Computed values

Compound & Space group & System & Method & Remark & N$_2$ dissociation TS energy (r2SCAN) [eV] \\
\hline
(111) InSi$_{23}$ surface & Pm-3n & - & DFT-r2SCAN & on the Si side of (111), next to Si, at a higher saddle than the lowest, with the bond at 1.26 Å & 1.850 \\
(201) Ti$_3$GeSi$_5$ surface & C2 & - & DFT-r2SCAN & on (201), next to Si and Ti, at a higher saddle than the lowest, with the bond at 1.85 Å & 0.11 \\
Sc32RuBi15Sb16 & Pm-3m & (100) surface & DFT-r2SCAN & on the Sc8RuBi6Sb side of (100), next to Ru and Sc, at a higher saddle than the lowest, with the bond at 1.16 Å & -0.25 \\
(010) InSr$_3$ surface & Pnma & - & DFT-r2SCAN & on (010), next to Sr & -0.28 \\
TiAl12 & Cmmm & (1131) surface & DFT-r2SCAN & on (1 13 1), next to Al and Ti, at a higher saddle than the lowest, with the bond at 1.22 Å & 0.58 \\
YThSi2 & P21/m & (210) surface & DFT-r2SCAN & on (210), next to Si and Th, at a higher saddle than the lowest, with the bond at 1.25 Å & -0.10 \\